RhSi (#62), Mn diffusing by the vacancy mechanism, Rh sublattice, paired with V_Rh, lattice parameters b < a < c by r2SCAN meta-GGA (remark: this method missed its lab check; an upper bound) -> activation energy of diffusion at a fixed vacancy concentration 2.81 eV
Mo₃Si (#223), Ge diffusing by the vacancy mechanism, occupying the Mo lattice site, associated with a missing Mo atom by RPBE on r²SCAN geometries (remark: the same calculation in r2SCAN missed its lab check; an upper bound) -> activation energy of diffusion at a fixed vacancy concentration 1.51 eV
Ru2Al3 (I4/mmm), Bi migration by the vacancy mechanism, starting from Bi on Ru's site and a vacancy of Ru, whose lowest pair has Bi moved to Al's site by r2SCAN meta-GGA (remark: this method missed its lab check; an upper bound) -> activation energy of diffusion at a fixed vacancy concentration 2.95 eV
TiTaN₂ (#141), Au diffusing by the vacancy mechanism, atomically ordered alloy, impurity substituting for nitrogen and paired with a vacant nitrogen site by RPBE on r²SCAN geometries (remark: the same calculation in r2SCAN missed its lab check) -> activation energy of diffusion at a fixed vacancy concentration 2.12 eV
Ti₃SiC₂ (#194), Mo diffusing by the vacancy mechanism, occupying the Si lattice site, associated with a missing Si atom by RPBE on r²SCAN geometries (remark: the same calculation in r2SCAN missed its lab check) -> activation energy of diffusion at a fixed vacancy concentration 0.95 eV
Ni₂Al₃ (#164), Sb diffusing by the vacancy mechanism, occupying the Al lattice site, associated with a missing Al atom by PBEsol on r²SCAN geometries (remark: the same calculation in r2SCAN missed its lab check; an upper bound) -> activation energy of diffusion at a fixed vacancy concentration 0.46 eV
RhAl (Pm-3m), Ti migration by the vacancy mechanism, on Rh's site, paired with a vacancy of Rh by PBEsol on r²SCAN geometries (remark: the same calculation in r2SCAN missed its lab check; an upper bound) -> activation energy of diffusion at a fixed vacancy concentration 3.48 eV
RuSi (Pm-3m), Cr migration by the vacancy mechanism, on Ru's site, paired with a vacancy of Ru by r2SCAN meta-GGA (remark: this method missed its lab check; may not be converged with the cell's size; an upper bound; sensitive to the numerical settings) -> activation energy of diffusion at a fixed vacancy concentration 3.89 eV